First-principles data

Formula  Space group  Case  Method  Remark  Result
clean RuAl(110)  -  C atom (in C14H17Ru; bonded to H and 2 C, and to 2 Ru of the surface) of reacted Ru(EtCp)2 (split into C14H17Ru (on Al and Ru) and H (on Ru)), at a coverage of 1.00/nm²  r2SCAN ΔSCF on r2SCAN+rVV10 geometries  not checked against measurements; other products may be lower  core-level C 1s binding-energy shift (relative to C bonded to H, 2 C and Ru in gaseous Ru(EtCp)2, the higher in binding energy of 2 such, after adding the adsorbate-free surface's work function) -0.49 eV; initial-state part of the C 1s shift (relative to C bonded to H, 2 C and Ru in gaseous Ru(EtCp)2, the higher in binding energy of 2 such, after adding the adsorbate-free surface's work function) 2.18 eV; final-state (screening) part of the C 1s shift (relative to C bonded to H, 2 C and Ru in gaseous Ru(EtCp)2, the higher in binding energy of 2 such, after adding the adsorbate-free surface's work function) -2.67 eV
V_O defect in amorphous In-Ga-Zn oxide, In/Ga/Zn = 2/3/1  -  174-atom cell, configuration 2  HSE06 (relaxed in HSE06) + transition-state theory with r2SCAN prefactors  a learned potential made the glass; not checked against measurements; corrected for the glass's own relaxation  log10 of the diffusivity's Arrhenius prefactor in cm²/s (charge +2, 100 to 400 °C) -1.0
the reaction CH2OH* → HCHO* + H* on Al/Cu-terminated η2-CuAl(001) (axes b < c < a)  -  -  harmonic transition-state theory on optB88-vdW//rev-vdW-DF2  the same calculation in rev-vdW-DF2 missed its lab check on barriers  log10 of the forward rate constant in s⁻¹ (200 °C) 8.7; log10 of the forward rate constant in s⁻¹ (300 °C) 9.4; log10 of the forward rate constant in s⁻¹ (400 °C) 10.0; log10 of the backward rate constant in s⁻¹ (300 °C, per site at unit coverages) 3.2
an O vacancy with added S near the interface of amorphous La2O3 on amorphous SiO2  -  1.8 Å into the amorphous La2O3 from interface 1  DFT (r2SCAN)  one site in one model; a lower electronic state wasn't relaxed; the defect moves or rebonds away from this site; includes a wider rearrangement of the stack; its depth differs with its charge; not checked against measurements  binding energy (positive if bound) relative to a free S atom (charge 0 before and after) 8.16 eV; binding energy (positive if bound) relative to a free S atom (Fermi level at the CBM of amorphous La2O3) 8.16 eV
diffusion of the interstitial C along the coincidence interface of tetragonal MoSi2(110) with N-terminated WC-type TaN(0001)  -  4:9 coincidence cell, rotation angle 0.1°, TaN strained by 2.8% and 2.5%  DFT (r2SCAN)  this method missed its lab check; an idealized interface; metastable, as the host can rebuild around the defect; some host atoms leave their sites in the lowest form  segregation energy from the same defect in bulk MoSi2 (negative if bound) -3.40 eV
monoclinic HfO2  P21/c, no. 14  Ti-S pair (Ti_Hf–S_O), charge -1, spin 1/2, on the O site with 3 Hf at a mean 2.08 Å, about C1 symmetry, nucleus: O with 1 Ti at 1.91 Å and 2 Hf at 2.03 to 2.12 Å, 1.91 Å from the atom with the most spin  hybrid DFT (HSE06)  -  isotropic ¹⁷O hyperfine coupling a 4.96 MHz; axial ¹⁷O hyperfine coupling b (A∥ = a + 2b) 0.35 MHz; quadrupole coupling eQVzz/h of ¹⁷O -0.88 MHz; field-gradient asymmetry η 0.40; net spin on the atom (in its Voronoi cell) -0.002 electrons; net s spin on the atom (in its PAW sphere) -0.001 electrons
MoP  P-6m2, no. 187  interstitial Re atom  PBEsol on r2SCAN geometries  not checked against measurements  solution energy (against bulk Re) 7.64 eV
cubic Y2O3  -  Y-site vacancy, 6-fold O-coordinated Y site, mean distance 2.28 Å, total magnetic moment 1 μB for q = 0 and 0 μB for q = -1  HISS  one charge is never the lowest (negative U); such barriers missed their lab check, and real ones can be far lower  classical capture barrier from the configuration-coordinate curves (electron capture at charge 0) 0.78 eV; Marcus capture barrier (electron capture at charge 0) 0.70 eV
N DB (two Si backbonds) + Cl near the Si4O5N2/Si(001) interface  -  distance from interface 2 into the amorphous Si4O5N2: 4.5 Å  hybrid DFT (HSE06)  one site in one model  net spin moment (charge state 0) 0.00 μB; length of the Cl atom's shortest bond, to N (charge state 0) 1.721 Å; intrinsic atomic orbital (IAO) charge of the Cl atom (charge state 0) 0.14 e
amorphous In-Ga-Zn oxide (In:Ga:Zn = 1:3:2)  -  Zn atom (bonded to 4 O; to 5 O without the defect; 2.27 Å from the defect) at an O vacancy (charge 0; the missing O was bonded to 2 Ga and 2 Zn; nearest metals Zn at 1.5 Å, Ga at 1.5 Å, Zn at 2.3 Å, Ga at 2.3 Å and Ga at 3.5 Å)  DFT (r2SCAN)  such values missed their lab check; a learned potential made the glass; the sign means little, as η is near 1  quadrupole coupling C_Q of ⁶⁷Zn -16.8 MHz; field-gradient asymmetry η 0.95
YAl3N4  Cm, no. 8  Bi dopant on an Y site, chemically ordered alloy  r2SCAN with HSE06 band edges  -  highest stable charge 2 e
heavily Sb-doped GaN (P6₃mc) at a doping level of 6.1×10²⁰ cm⁻³ (1.39% of N replaced)  -  periodic dopants in charge state q = 0, undoped lattice parameters from r2SCAN, w/o SOC  LAK on r2SCAN geometries  not checked against measurements  dopant scattering potential for electrons (rms matrix element times cell volume, between states 0.40 Å⁻¹ apart and 0.65 eV from the band edge) 51 eV Å³
amorphous In-Zn oxide (In:Zn = 1:2)  -  Zn atom (bonded to 4 O at 1.91 to 2.04 Å), defect-free, quenched sample 6  r2SCAN with semicore states  such values missed their lab check; a learned potential made the glass  quadrupole coupling C_Q of ⁶⁷Zn 31.1 MHz
Zn/Zr co-substituted GaN in the layered hexagonal phase, kept flat, with cation-site fractions of 16.7% and 16.7%, respectively  -  +2% biaxial strain relative to the wurtzite phase's (0001) plane, one Ga32Zn8Zr8N48 SQS cell  DFT (LDA)  not checked against measurements  energy relative to the wurtzite film 271.1 meV per formula unit
wurtzite ZnO (0001) slab model (space group P63mc, 6 cation layers, no substrate)  -  (2×2) surface cell of 36 Å², F⁻ added to the positive face and H⁺ to the negative face, 3 of each  r2SCAN+rVV10  not checked against measurements; unsure, as the film's gap is nearly or fully closed in r2SCAN+rVV10; rough  energy of a triplet state above the singlet 0.8 eV
the reaction Al(N(CH3)2)2(iPr-amd)* → Al(N(CH3)2)2* + iPr-amd* on Al-terminated Ni2Al3(10-11)  -  iPr-amd: N,N'-diisopropylacetamidinate  rev-vdW-DF2  this method puts whole depositions too far uphill  reaction energy (each species adsorbed separately) -0.82 eV